{"compound": "one Re atom on free-standing single-layer h-BN with a one-ring hole of six atoms, mono-H-terminated at its 6 rim atoms", "system": "relaxed adsorption geometry", "method": "r2SCAN+rVV10", "Bader partial charge of rhenium [e]": 0.28, "m_Hirshfeld(Re) [μ_B]": 4.58, "total magnetization [μ_B]": 5, "d_min(Re–H) [angstrom]": 2.00, "d_min(Re–B) [angstrom]": 2.22}
{"compound": "cobalt metal", "space_group": "P6_3/mmc", "system": "cleavage through a sheet of Re on Co sites in the (0001) plane, 1 Re per 4 primitive in-plane unit cells (planar density 4.78 × 10¹⁴ cm⁻²), electrically neutral cell, cleaved between layers initially 1.98 Å apart, Re on the relaxed fracture surface", "method": "PBEsol", "partial charge on rhenium from Bader analysis [e]": 0.04, "d_min(Re-Co) [angstrom]": 2.427, "vertical position of Re with respect to the outermost host atom (positive outward) [angstrom]": -0.03, "atomic magnetic moment of rhenium [μ_B]": 0.33}
{"compound": "substitutional Re on the W site in amorphous WN", "system": "averaged over the different sites", "method": "r2SCAN", "remark": "a learned potential made the glass", "Bader partial charge of rhenium [e]": 1.03, "volume enclosed by the zero-flux surfaces around Re [Å³]": 14.4, "on-site magnetic moment of Re [μ_B]": 0.0, "shortest Re–X distance (X = any atom) [angstrom]": 2.01}
{"compound": "Re atom inserted into amorphous W2N", "system": "atom relaxed after insertion at the largest voids, unweighted mean over sites", "method": "r2SCAN", "remark": "a learned potential made the glass", "q_Bader(Re) at the energy minimum [e]": 0.20, "atoms-in-molecules (AIM) volume of Re at its stable site [Å³]": 16.1, "magnetic moment of Re at rest [μ_B]": 0.0, "distance from Re to its nearest neighbor at rest [angstrom]": 2.01}